Simulation summary

compound, symmetry, method, result
C2Hf4InSi, P-6m2, DFT-r2SCAN, "L* value 76; a* (CIELAB colour) 2; CIELAB b* (+ yellow, − blue) 6; C* (CIELAB color) 6"
Al8CoY2, P4/mmm, DFT-r2SCAN, absorption cross section per unit volume of a small sphere in water from 400 to 700 nm 11 μm²/μm³; absorption cross section per unit volume of a small sphere in water from 700 to 1350 nm 5.1 μm²/μm³
Br7Sb3Se, P3m1, r2SCAN+rVV10, atomic volume 32 Å³ per atom
IrB3, P-6m2, DFT-r2SCAN, "plasma energy 7.11 eV; square root of the mean-square Fermi velocity 6.81 ×10⁵ m/s; ρ0 × λ 6.95 ×10⁻¹⁶ Ω m²; ħω_p,min 5.24 eV; largest principal plasma frequency 9.84 eV; resistivity–mean free path product along the best axis 3.89 ×10⁻¹⁶ Ω m²"
Co3Ti7, P63mc, DFT-r2SCAN, net spin moment 0.0 μB per atom
Si3Sr2, Cmcm, DFT-r2SCAN, minimum Si–Si interatomic distance 2.34 Å; closest Sr–Si contact distance 3.23 Å
O3TiZn, P-1, DFT-r2SCAN, single-crystal elastic constant C45 12.0 GPa; single-crystal elastic constant C46 -8.1 GPa; single-crystal elastic constant C56 -7.7 GPa
Y3Mg3Cu2Ag, P-62m, DFT-r2SCAN, ⟨q_Bader⟩(Y) 1.50 e; ⟨q_Bader⟩(Mg) 1.22 e; ⟨q_Bader⟩(Cu) -2.54 e; ⟨q_Bader⟩(Ag) -3.08 e
AsCeO3, P21/c, r2SCAN+U, me*[010] 27 m0; electron effective mass me* along the c direction 48 m0
MnRhTeO6, P-31c, r2SCAN+U, magnetic polarization J 0.46 T; spin polarization at the Fermi level 100 %
Ge3H2K3O10Tb, Pnma, DFT-r2SCAN, atomic volume 15 Å³ per atom
AuSb4Y2, P-4m2, r2SCAN+rVV10, reflectance trough wavelength 480 nm; R at the reflectance dip 45 %